- H_i near the a-Al₂O₃/a-Si₃N₄ interface, 2.4 Å from interface 2 in a-Si₃N₄, bonded to 1 N for q = +1 and to 1 Si for q = -1: HSE06 hybrid DFT (remark: one site in one model) total spin magnetization in charge state -1 0.00 Bohr magnetons, shortest bond length of the H atom, to Si, charge state -1 1.443 Å, IAO partial charge on H (charge state -1) -0.12 e
- am-In₂O₃, O atom (bonded to 4 In; 3.43 Å from the defect) at interstitial H (charge +1; as a hydroxyl; nearest metals In at 2.7 Å, In at 2.7 Å, In at 2.7 Å, In at 3.2 Å and In at 3.8 Å): LAK on r²SCAN geometries (remark: such values missed their lab check; a learned potential made the glass; the structure isn't a minimum in HSE06) ¹⁷O C_Q 2.45 MHz
- bare monoclinic HfO2(-111), Cl atom (in Cl3Zr; bonded to Zr, and to Hf of the surface; one of 2 alike) of the adsorbed product of the step ZrCl4 → ZrCl3* + Cl*, coverage 0.76 per nm²: r²SCAN+rVV10 (remark: the product may have lower forms) Cl-Zr bond distance 2.46 Å, adsorbate–surface Cl–Hf bond length 2.97 Å, height along the surface normal, measured from the adsorbate-free slab's topmost heavy atom 1.4 Å
- Ge4Se3S (P-1), Sn on S's site, an ordered alloy: HSE06 hybrid DFT (remark: a charge may not be stable) charge-state transition level (+2/+4) referenced to the VBM 0.23 eV, charge-state transition level (+2/+4) under the CBM 1.24 eV
- one Ne atom on free-standing monolayer 1H-MoSe2 with O in place of one Se of the upper face: RPBE-D3(0) on r²SCAN+rVV10 geometries (remark: r2SCAN+rVV10 missed its lab check on the few such cases measured) E_ads in the upper-side physisorption well (negative = bound) -0.058 eV
- CH₂CN adsorbed on RuAl(110) exposing both Al and Ru atoms: RPBE//rev-vdW-DF2 (remark: the same calculation in rev-vdW-DF2 missed its lab check) energy of formation from CH₄(g), NH₃(g) and H₂(g) 3.41 eV
- ordered Hf₀.₅Zr₀.₅O₂ (Pc, monoclinic), aluminum-on-hafnium substitution adjacent to a nitrogen-on-oxygen substitution, polar orthorhombic phase, Hf and Zr in alternate (001) planes, charge +1, spin 1/2, on the O site with 2 Hf and 1 Zr at a mean 2.11 Å, about C1 symmetry, nucleus: O with 1 Al at 1.92 Å and 2 Zr at 2.05 to 2.14 Å, 2.66 Å from the atom with the most spin: r²SCAN on HSE06 geometries ¹⁷O C_Q 1.61 MHz, net spin within the atom's Voronoi cell 0.021 electrons
- amorphous Ga-Zn mixed oxide with a molar Ga-to-Zn ratio of 2:1, O atom (bonded to 1 Ga and 2 Zn at 1.78 to 1.98 Å), pristine structure from quench run 7: r2SCAN meta-GGA (remark: such values missed their lab check; a learned potential made the glass) ¹⁷O C_Q 5.21 MHz, asymmetry η_Q of the quadrupole coupling tensor 0.31
- carbon interstitial (C_i) in the vicinity of the Al₂O₃–4H-SiC(0001) interface, 4.4 Å into the amorphous Al2O3 from interface 2, the C face, (000-1), of 4H-SiC against Al2O3, bonded to 1 Al + 2 O at charge +2, bonded to 3 Al + 1 O at charge -2, Fermi level at the VBM of 4H-SiC, against graphite: HISS (remark: one site in one model; includes a wider rearrangement of the stack; the defect moves or rebonds away from this site; not checked against measurements) E^f (q = -2) 9.24 eV
- polar orthorhombic (Pca21) Hf0.5Zr0.5O2 with Al on 6.25% of the cation sites and Cl on 3.12% of the anion sites, stress-free, one quasi-random Hf15Zr15Al2O62Cl2 cell, uniform polarization reversal with oxygen crossing the cation planes, through Pbcm: r²SCAN+rVV10 (remark: this method missed its lab check; real films switch at far lower fields) intrinsic E_c from the steepest slope of the path (forward) 17.0 MV/cm, intrinsic coercive field from the maximum slope of the switching path, backward 16.8 MV/cm
- w-aluminium nitride, palladium-on-aluminum substitution, charge -1, spin 1, about Cs symmetry, nucleus: N with 3 Al at 1.81 to 1.85 Å and 1 Pd at 2.14 Å, 2.14 Å from the atom with the most spin, mean of 2 alike: HSE06 hybrid DFT PAW-sphere p spin population of the atom 0.074 electrons
- amorphous InGaZnO_x (In/Ga/Zn molar ratio 3/2/1), O atom (bonded to 2 In and 1 Ga; 2.82 Å from the defect) at an O vacancy holding one H (charge +1; as H on metal; the missing O was bonded to 2 In and 2 Ga; nearest metals Ga at 1.8 Å, Ga at 2.1 Å, In at 2.5 Å, In at 2.6 Å and In at 3.6 Å): HSE06 on r²SCAN geometries (remark: such values missed their lab check; a learned potential made the glass) ¹⁷O C_Q 6.36 MHz
- zincblende Si₀.₅Ge₀.₅ (F4̄3m, cubic), nickel-on-silicon substitution, an ordered alloy, charge -2, spin 1, about C3v symmetry, nucleus: Si with 4 Ge at 2.40 Å, 7.84 Å from the atom with the most spin, mean of 6 alike: DD-PBE0 on HSE06 geometries net spin within the atom's Voronoi cell 0.012 electrons
- α-cristobalite SiO₂(101) with a single-silanol density of 4.9 nm⁻², band of the bend of OH bonded to Si (mixed with the Si-O stretch of OH bonded to Si; the higher in wavenumber of 2 such; one mode per cell) at the reacting site before the step O-SiH2I* + H2O → O-SiH2(OH)* + HI (earlier: SiH2I2 binds at O-H and loses I as HI), cell area 1.6 nm²: rev-vdW-DF2 (remark: not checked against measurements) out-of-plane IR intensity per cell 130 km/mol
- clean β-Ga₂O₃(010) surface, surface O atom (bonded to Ga, and to Si of the adsorbate; 0.5 Å above the adsorbate-free surface's top heavy atom) beside reacted Si2Cl6 (split into Cl4Si2 (on O) and 2 × Cl (on Ga)), adsorbed at a surface density of 0.73 × 10¹⁴ per cm²: PBEsol ΔSCF on r²SCAN+rVV10 geometries (remark: its lab check passed, but had no case like this; the surface is metastable, as it has a lower form; other products may be lower) O 1s binding energy (referenced to the vacuum level of the adsorbate-free surface, calibrated to one measured line) 537.16 eV, XPS chemical shift of O 1s from the substrate component 0.73 eV
- ligand redistribution HfHCl₃(g) + BH₃(g) → HfH₂Cl₂(g) + BH₂Cl(g): PBE0-D3(BJ)//ωB97X-D3(BJ) (remark: not checked against measurements) heat of reaction ΔH at 298 K 109.1 kJ mol⁻¹
- diamond(111) surface whose top C atoms each carry one H, ordered monolayer of the alkyne C14H26 (C-H* + R-C≡CH → C-CH=CHR*, R = dodecyl), coverage 5.21 molecules nm⁻², 2 per surface cell: r²SCAN+rVV10 on rev-vdW-DF2 geometries (remark: this kind of calculation missed its lab check; such changes were mostly too negative) coating-induced work function change Δφ from the vacuum level shift under flat-band conditions -0.37 eV
- CO on the Al-terminated (110) surface of D0₂₃ ZrAl₃: detailed balance with unit sticking on optB88-vdW//rev-vdW-DF2 (remark: the same calculation in rev-vdW-DF2 missed its lab check on binding energies) base-10 logarithm of the desorption rate constant in s⁻¹ at 200 °C 5.3, base-10 logarithm of the desorption rate constant in s⁻¹ at 300 °C 7.0, base-10 logarithm of the desorption rate constant in s⁻¹ at 400 °C 8.3
- amorphous InGaZnO4 (cooled at 3 K/ps), Ga atom (bonded to 4 O at 1.80 to 2.00 Å), defect-free, quenched sample 6: HSE06 on r²SCAN geometries (remark: such values missed their lab check; a learned potential made the glass) quadrupole interaction constant C_Q of the ⁷¹Ga nucleus 24.8 MHz
- Ga-adatom-stabilized clean GaN(0001̄)-(2×2) surface, neutral Sn atom on Ga's site, 1.05 nm² surface cell: r²SCAN+rVV10 (remark: the polar slab has an unscreened field; the reference has a trapped carrier, so it depends on that one's depth) mean length of the Sn atom's bonds to the host (in an adatom's place) 2.24 Å, average bond distance ⟨r⟩ to the surrounding host atoms for Sn in the second atomic plane 2.10 Å, mean length of the Sn atom's bonds to the host in the fourth atomic layer 2.05 Å, mean distance from tin in the sixth atomic layer to its bonded host neighbours 2.04 Å
- hydroxylated wurtzite ZnO(0001) (5.6 bridging OH nm⁻²), reaction O-In(acac)2* + H2O → O-In(OH)(acac)* + Hacac (co-reactant's ligand exchange; following O-H* + In(acac)3 → O-In(acac)2* + Hacac; the grafted In is bonded to one O and one OH of the surface), 1.08 nm² surface cell: r²SCAN+rVV10 (remark: this method missed its lab check on barriers; a lower path may exist; the polar slab has an unscreened field) activation energy from an intermediate 1.03 eV, E_TS − E(separated reactants) -0.18 eV, reverse activation energy from an intermediate 0.96 eV, E_a,overall incl. desorption (largest energy increase from any state to a later one) 2.06 eV
- clean Cu(111) surface, C atom (in C10H14CuO4; bonded to H, 2 C and Cu) of the adsorbed product of the step Cu(acac)2 → Cu(acac)* + acac*, adsorbed at a surface density of 1.14 × 10¹⁴ per cm²: r²SCAN ΔSCF on r²SCAN+rVV10 geometries (remark: not checked against measurements; the product may have lower forms) shift in C 1s core ionisation energy (binding energy plus adsorbate-free surface work function) relative to carbon attached to 4 H in CH₄ gas -1.84 eV, initial-state C 1s binding energy shift (vs. C bound to 4 H in gaseous CH₄, work function of the adsorbate-free surface added) 1.67 eV, final-state (FS) term of the C 1s CLS (ref. C bound to 4 H in CH₄ gas, adsorbate-free surface WF added) -3.51 eV
- polar o-phase (Pca21) ZrO₂ (111) film with 6 layers of metal ions and vacuum on both sides, P ∥ c, 1 × (OH⁻ at +P, H⁺ at −P), 2 Al_Zr + 1 V_O per 46 Å² cell, dopants in the −P surface cation layer: r²SCAN on r²SCAN+rVV10 geometries (remark: not checked against measurements; includes a lasting rearrangement of the host; sensitive to the arrangement of H) Δ[E_vac(+P face) − E_vac(−P face)] on doping -0.91 eV
- the reaction Ir(hfac)(CO)2* → Ir(CF3C(O)CC(CF3)O)(CO)2* + H* on Ir(211) precovered with 5.5 CH3 per nm², 1.82 nm² cell, hfac: hexafluoroacetylacetonate: harmonic transition-state theory on RPBE//rev-vdW-DF2 (remark: may be too fast, as any rise to the separated fragments isn't counted; the reactant is unbound in this method, so this means little) 200 °C forward rate constant, log10(k/s⁻¹) 9.5, 300 °C forward rate constant, log10(k/s⁻¹) 10.2, 400 °C forward rate constant, log10(k/s⁻¹) 10.7
- interstitial Si in amorphous Pd₈₀Si₂₀, initially placed in the largest voids and relaxed, averaged over sites: r2SCAN meta-GGA (remark: a learned potential made the glass) electrons lost by Si at its resting site (Bader analysis) 1.19 e, Bader atomic volume of Si in the relaxed resting position 9.1 Å3, magnetic moment on Si at its relaxed site 0 Bohr magnetons, shortest interatomic distance from Si after relaxation 2.29 Å
- substitutional indium (In_Hf) near the interface in an amorphous HfO₂-on-InGaZn₄O₇ stack, both layers amorphous, interface 2, depth 2.0 Å into a-HfO₂, 8 oxygen neighbors: r2SCAN meta-GGA (remark: one site in one model; includes a wider rearrangement of the stack; involves a charge at which the stack's own anions bond to each other; not converged with the cell's size; the same calculation in HSE06 missed its lab check) effective electron correlation energy, U_eff, of the defect in charge state 0 0.55 eV
- the reaction SiHCH3* → SiCH3* + H* on Si/Ti-terminated Ti5Si3(0001): optB88-vdW//rev-vdW-DF2 (remark: the same calculation in rev-vdW-DF2 missed its lab check; the program warned about an electronic state; the barrier may be too low, as DFT didn't follow the whole path) E_a from the adsorbed reactant 0.38 eV
- a regular Si-O bond near the interface of orthorhombic Hf0.5Zr0.5O2(100) on amorphous SiO2, 0.1 Å into the amorphous SiO2 from interface 2, total charge 0, reaction: among the atoms of Si-O + H2, a step that breaks Si-O and H-H and forms Zr-O, Si-H and O-H: r2SCAN meta-GGA (remark: one path at one site in one model; not checked against measurements) reaction energy 1.88 eV
- gaseous Co(MeCp)(C4H6), name: (butadiene)(methylcyclopentadienyl)cobalt: ωB97X-D3(BJ) q_Hirshfeld(Co) 0.09 e, Hirshfeld charge on the MeCp ligand 0.01 e, Hirshfeld charge on the butadiene ligand -0.10 e
- hafnon (hafnium(IV) silicate), nickel interstitial migration, path: the lowest for long-range travel along one line, charge +2: HSE06 hybrid DFT (remark: the supercell may bias an open shell's anisotropy; not checked against measurements) lowest eigenvalue of the saddle-point elastic dipole tensor relative to the orientation-averaged ground state (positive for lattice expansion) -1.2 eV, intermediate principal value of the saddle-point elastic dipole tensor relative to the orientation-averaged ground state (positive = expansive) 3.4 eV, ΔP_max, largest principal elastic dipole of the transition state after subtracting the orientation-averaged ground-state dipole (positive for dilatation of the crystal) 6.4 eV
- Co_5 on clean Si(100)-p(2×2) with buckled dimers, before reaction with the surface: r²SCAN+rVV10 (remark: this method missed its lab check; an atom lies within the surface; rests on an intact structure that is metastable against reacting with the surface; the flat form isn't level) E_upright/heaped − E_flat -0.71 eV
- nitrogen vacancy with an added oxygen atom near the interface of Al₂O₃ deposited on GaN(0001), depth 4.1 Å in the GaN, Ga-polar (0001) face against Al₂O₃, interface 1: r2SCAN meta-GGA (remark: one site in one model; shallow levels aren't counted) defect charge q stable over the whole GaN bandgap 1 e